DFT results

According to GGA-PBEsol, tetragonal Sc2CdGa2 in P4/mbm, #127 has a DOS within ~0.2 eV of EF of 0.628 states/eV per atom, a GH of 41.72 GPa, a Hill-averaged Young's modulus of 107.2 GPa, a single-crystal elastic constant C11 of 138.4 GPa, a single-crystal elastic constant C12 of 40.33 GPa and a single-crystal elastic constant C13 of 76.08 GPa.
According to GGA-PBEsol, YbNi2Ge2 in I4/mmm (-1.5% uniaxial strain along [001]) has a DOS within ~0.2 eV of EF of 0.612 states/eV per atom, a strain energy per atom of 1.238 meV/atom and a uniaxial stress (+ tensile, − compressive) of -1.671 GPa.
At the GGA-PBEsol level, trigonal PbGe3 in P3m1, #156 shows a DOS within ~0.2 eV of EF of 0.428 states/eV per atom.
According to HSE06, hexagonal Ni3CoInBi in P-6m2, #187 has a DOS within ~0.2 eV of EF of 0.532 states/eV per atom.
According to r²SCAN, hexagonal Hf2V3N5 in P-6m2, #187 (on the lattice of Nb2V3N5) has a DOS within ~0.2 eV of EF of 0.374 states/eV per atom.
At the r²SCAN level, tetragonal Fe3Ni5 in P4/mmm, #123 (at 6 GPa) shows a DOS within ~0.2 eV of EF of 0.590 states/eV per atom, a near-EF spin polarization of -56.93 % and a maximum site-projected spin moment of 2.887 μB.
At the SCAN level, A15 V3Au (+1% uniaxial strain along [001]) shows a DOS within ~0.2 eV of EF of 1.539 states/eV per atom.
According to vdW-DF2, hexagonal CaHgAs in P6_3mc, #186 (on the lattice of CaAuAs) has a DOS within ~0.2 eV of EF of 0.375 states/eV per atom.
According to vdW-DF3-opt1, NaCl-type mercury selenide has a DOS within ~0.2 eV of EF of 0.536 states/eV per atom, an average band velocity magnitude at EF of 6.757 10⁵ m/s and a relative energy vs. the P63/mmc polymorph of -48.85 meV/atom.
At the HSE06 level, InBiS2 in R-3m (+0.8% biaxial strain in the (0001) plane) shows a DOS within ~0.2 eV of EF of 0.121 states/eV per atom.
According to LDA, rock-salt VN in Fm-3m (at 4 GPa) has a DOS within ~0.2 eV of EF of 0.758 states/eV per atom and an average band velocity magnitude at EF of 4.752 10⁵ m/s.
According to r2SCAN+SOC, tetragonal Sr2CaRuO6 in I4/m, #87 (-2.4% biaxial strain in the (001) plane) has a DOS within ~0.2 eV of EF of 0.244 states/eV per atom, a maximum site-projected spin moment of 1.386 μB and a highest atom-resolved orbital moment mL in absolute value of 0.017 μB.